{"formula": "Ag3BrI2", "sg": "Imm2", "xc": "DFT-LDA", "remark": "without LO-TO splitting", "highest Γ-point phonon frequency [cm-1]": 156}
{"formula": "monoclinic C5H4N2O2", "sg": "P21/m", "case": "at 2 GPa", "xc": "HSE06+D3(BJ)", "lowest ω_opt(Γ) (< 0 if imaginary) [cm-1]": 51.12}
{"formula": "cubic Ni3Pb", "sg": "Pm-3m", "case": "on the lattice of Pd3Pb", "xc": "DFT (PBEsol)", "net magnetic moment μ [μB/atom]": 0.00}
{"formula": "Cs3Na3Bi2", "sg": "P3m1", "xc": "r2SCAN meta-GGA", "heat of formation [eV atom⁻¹]": -0.48}
{"formula": "orthorhombic Ba2Bi2O5", "sg": "Ima2", "case": "-3% biaxial strain in the (001) plane", "xc": "DFT (PBEsol)", "calculated minimum direct band gap [eV]": 1.122}
{"formula": "monoclinic tantalum ditelluride", "sg": "C2/m", "case": "at 4.5 GPa", "xc": "DFT-LDA", "density of electronic states g(E) within roughly 0.2 eV on either side of the Fermi level [states/eV per atom]": 0.366}
{"formula": "triclinic Cs4Tl4Te4SeS", "sg": "P-1", "xc": "HSE06 hybrid DFT", "calculated band-gap energy [eV]": 0.00}
{"formula": "LuBiO4", "sg": "P21/c", "case": "-0.5% uniaxial strain along [001]", "xc": "HSE06 hybrid DFT", "mean atomic volume [Å³ per atom]": 13.1}
{"formula": "triclinic TlC4O2F2", "sg": "P-1", "case": "+1.5% uniaxial strain along [010], other dimensions held", "xc": "B3PW91", "calculated minimum direct band gap [eV]": 4.488}
{"formula": "tetragonal Ta2CrRu", "sg": "P4/mmm", "xc": "HISS", "lowest ω_opt(Γ) (< 0 if imaginary) [cm-1]": 105.7}
{"formula": "cubic TlHgF3", "sg": "Pm-3m", "xc": "MS1", "remark": "doubtful", "harmonic mean of the directional hole effective masses [m₀]": 0.830}
{"formula": "monoclinic WMoP2Sb2", "sg": "Cm", "case": "-2.4% biaxial strain in the (001) plane", "xc": "DFT (PBEsol)", "mean atomic volume [Å³ per atom]": 17.1}